Simulation summary

Formula & Space group & Method & Hole effective mass m_h* harmonically averaged over directions [m_0] \\
\hline
Na2LiPO4 & I-42m & r2SCAN+D3(BJ)-ATM & 3.550 \\
MgHgZn2Te4 & Cm & GLLB-SC & 0.222 \\